Hf1 Po1 [P6₃/mmc, no. 194], neutral vacant Hf site (Va_Hf), 36 atoms per supercell
functional: PBEsol
D(E) averaged from about 0.4 eV below to about 0.4 eV above E_F: 0.477 states/eV per atom

rubidium nickel antimonide Rb₂NiSb₂, film with its surfaces parallel to the (100) planes, thickness ≈ 7 Å, indices referred to the ordered cell, P substituted for the outermost Sb
functional: r2SCAN
electron affinity (EA): 0.82 eV

Zr₃Ga₅ intermetallic [Cmcm, no. 63]
functional: PBEsol
D(E) averaged from about 0.4 eV below to about 0.4 eV above E_F: 0.379 states/eV per atom

Cd7 Hg1 S7 Se1 [Cm, no. 8], neutral Cd self-interstitial (Cdᵢ), vs. pure elements, 32 atoms/cell
functional: PBEsol
energy of formation: 0.96 eV

Li2 Se2 Si1 Te2 Zn1 [C2, no. 5]
functional: SOGGA
formation energy: -0.59 eV atom⁻¹

Al6 As1 Sb5 [C2, no. 5], (100) facet, 12.9 Å slab
functional: LDA
valence band maximum below the vacuum level: 5.10 eV

C1 Ge4 Sn3 [P3m1, no. 156], (11-20) facet, 4.0 Å slab
functional: HSE06
calculated band-gap energy: 0.00 eV

Br2 Cl1 Tl3 [Immm, no. 71]
functional: HSE06
lattice constant a: 4.718 Å
b lattice parameter: 6.690 Å
cell parameter along the c axis: 14.16 Å
density: 6.006 g/cm³
mean nearest-neighbour (NN) spacing: 3.307 Å
separation of the closest pair of atoms: 3.266 Å